Computed values

Mo2RuSe4 [P-1], Te substituting for Se (site 4 of 4), 1 in 16
functional: PET-MAD-S 1.6 (machine-learned potential)
energy of substitution: 0.58 eV

rhombohedral TaNbV2O6 [R3], substitutional Mo impurity at the vanadium site (Mo(V)) (site 1 of 2), 1 in every 8 substituted
functional: r2SCAN meta-GGA
DOS within ~0.4 eV of E_F: 0.296 states/eV per atom
spin polarisation near the Fermi level: -11.92 %
total magnetic moment per cell: 15 μB
largest on-site spin moment: 2.162 μB

monoclinic InTaO3(010) [C2/m], 8.3 Å slab
functional: DFT (PBEsol)
calculated E_g (direct): 1.854 eV

Sc2S3, F substituting for S (3-fold site) in a sheet, 1 in 21
functional: DFT-LDA
remark: doubtful: it includes the strain energy of another functional's geometry
energy of substitution: -2.43 eV

Ni8In [I4/mmm]
functional: DFT (PBEsol)
cell volume per atom: 11.3 Å^3/atom

tetragonal Y2Pt2Bi [P4/mbm], neutral Pt antisite on the Y site (PtY), supercell of 30 atoms
functional: DFT (PBEsol)
DOS within ~0.4 eV of E_F: 0.461 states/eV per atom

FeRh2In [Fm-3m]
functional: r²SCAN+rVV10
DOS within ~0.2 eV of E_F: 0.922 states/eV per atom
Fermi-surface average of v_F: 2.090 10⁵ m/s
spin polarisation near the Fermi level: -60.68 %
largest on-site spin moment: 3.500 μB

Ba2Ag2SeTeF2 [P4mm], Sb substituting for Te, 1 in 4
functional: r2SCAN meta-GGA
remark: doubtful
total magnetic moment per cell: 0.333 μB
largest on-site spin moment: 0.090 μB

monoclinic Al5P4Sb [Cm], substitutional Ga impurity at the Al site (GaAl) (site 5 of 5), 1 in every 25 substituted
functional: DD-r²SCANH
calculated max. energy gap near E_F: 1.544 eV
calculated energy gap between occupied and unoccupied states: 1.544 eV

trigonal Ag4CuIn3(11-20) [P3m1], 7.7 Å slab
functional: DFT-LDA
remark: doubtful
DOS within ~0.2 eV of E_F: 0.377 states/eV per atom

orthorhombic Ti3Ta2NbGeSi2 [Amm2]
functional: r2SCAN meta-GGA
K_0: 182 GPa

tetragonal LaPdNiSb2(100) [P4/nmm], 4.6 Å slab
functional: DFT (PBEsol)
DOS within ~0.2 eV of E_F: 0.554 states/eV per atom

cubic Ba4SrB3N6 [Im-3m], substitutional K impurity at the Ba site (KBa), 1 in every 8 substituted
functional: HSE06 hybrid DFT
DOS within ~0.4 eV of E_F: 0.297 states/eV per atom

tetragonal Ta4GaB(110) [P4/mcc], 8.5 Å slab
functional: SOGGA
remark: doubtful
DOS within ~0.2 eV of E_F: 0.724 states/eV per atom

trigonal SrCu2Se2 [P-3m1]
functional: HSE06 hybrid DFT
cell volume per atom: 21.4 Å^3/atom

cubic Ti6Al2C [Fm-3m]
functional: BEEF-vdW
net magnetic moment μ: 0.22 μ_B/atom

Rb3Bi, (110) surface slab, ≈10 Å thick, Rb → K substitution at the outermost Rb sites
functional: DFT (PBEsol)
mean NN distance: 3.700 Å
distance between the outermost atomic planes: 6.828 Å
shortest interatomic distance between a substituted site and the remainder of the film: 3.679 Å

orthorhombic NbCoP(010) [Pnma], 5.4 Å slab
functional: HISS
remark: doubtful: it includes the strain energy of another functional's geometry
surface energy γ: 2.92 J/m^2

anti-Th3P4-type Gd4Sb3, substitutional Sn impurity at the Sb site (SnSb), 1 in every 12 substituted
functional: SOGGA
DOS within ~0.4 eV of E_F: 2.653 states/eV per atom
spin polarisation near the Fermi level: -72.25 %
total magnetic moment per cell: 119.9 μB
largest on-site spin moment: 6.965 μB

monoclinic Sr3Ga8 [C2/m], substitutional Sn impurity at the Ga site (SnGa) (site 2 of 4), 1 in every 24 substituted
functional: DFT (PBEsol)
DOS within ~0.4 eV of E_F: 0.367 states/eV per atom

tetragonal BaMg2PtAu [I4mm], neutral C interstitial defect (C(i)), vs. pure elements, 25 atoms/cell
functional: DFT-LDA
remark: doubtful: it includes the strain energy of another functional's geometry
formation enthalpy: 1.86 eV

rhombohedral Y4RuIr2 [R-3m]
functional: DFT (PBEsol)
remark: without LO-TO splitting
highest phonon wavenumber at q = 0 (without LO–TO splitting): 189 cm-1

orthorhombic ZrTi2GeO8 [Cmm2]
functional: WC
remark: doubtful: it includes the strain energy of another functional's geometry
E_f: -2.80 eV/atom

orthorhombic Zr3As2 [Pnma]
functional: DFT (PBEsol)
cell volume per atom: 19.6 Å^3/atom